- infinite-layer LaNiO₂, (001) slab, terminated by a half-occupied layer of NiO₂ over La: r²SCAN surface energy γ 1.2 J m-2
- chalcopyrite CdSiSb₂, self-trapped electron: r2SCAN+rVV10 (remark: no self-trapped carrier was found) polaron self-trapping energy 0.00 eV
- LaYSe₃ (Pnma), (101) slab, terminated by La (out of LaSe₂) over 2 Se (out of LaSe₂) and Se: r2SCAN+rVV10 surface energy γ 0.7 J m-2
- Sb₂TeSe₂ (R3m), Sbᵢ center: r2SCAN+rVV10 with HSE06 band edges (remark: further charges may be stable) (3+/+) transition level above the valence band 0.49 eV, (3+/+) transition level below the conduction band 0.16 eV